DFT results

r2SCAN on HSE06 geometries gives P on N's site in β-Si3N4 in P63/m (charge +1, spin 1/2, on the N site with 3 Si at a mean 1.73 Å, about C3h symmetry, nucleus: N with 3 Si at 1.71 to 1.74 Å, 2.99 Å from the atom with the most spin, mean of 6 alike) (remark: this charge is never the stable one; in a test radical the isotropic part was over 25% off the all-electron value) a ¹⁴N isotropic hyperfine coupling constant of 1.67 MHz and a ¹⁴N anisotropic hyperfine constant b (A∥ = a + 2b) of 0.78 MHz.